Computed values

1. zinc aluminum sulfide Zn₂Al₂S₅ (P2₁): r2SCAN+rVV10 B_0 50 GPa
2. MgZr₃Zn₄ intermetallic (I4/mmm): r2SCAN B_0 101 GPa
3. Hg3In4S (R-3m): r2SCAN+rVV10 B_0 45 GPa
4. CrTeBr (Pmmn): r2SCAN+rVV10 B_0 30 GPa
5. zinc-blende GaAs (F-43m): r2SCAN B_0 72 GPa; vs measured: bulk modulus = 75 GPa (cubic)
6. magnesium germanium nitride (MgGeN₂) (I-42d): r2SCAN+rVV10 B_0 166 GPa
7. PbAuO2 (P-1): r2SCAN B_0 47 GPa
8. barium thulium cobalt oxide BaTmCo₄O₇ (P1): r2SCAN+U+rVV10 B_0 134 GPa
9. fluorite-type cobalt disilicide (Fm-3m): r2SCAN B_0 198 GPa; vs measured: CoSi2 (Fm-3m): bulk modulus = 158 GPa (298 K, 660 Å film on Si(100), from fitted C11 and C12, Brillouin scattering)
10. Li₅Cu₆(P₂O₇)₄ (P-1): r2SCAN+U B_0 82 GPa
11. Sr3GeO5 (I4cm): r2SCAN B_0 82 GPa
12. silver sulfite (Ag₂SO₃) (P2₁/c): r2SCAN+rVV10 B_0 58 GPa
13. YMg₂ Laves phase: r2SCAN B_0 45 GPa
14. MgMn₆Sn₆ intermetallic (P6/mmm): r2SCAN B_0 63 GPa
15. BaFe(PO4)2 (C2/m): r2SCAN+U B_0 59 GPa
16. BaSbO2Cl (Cmcm): r2SCAN B_0 48 GPa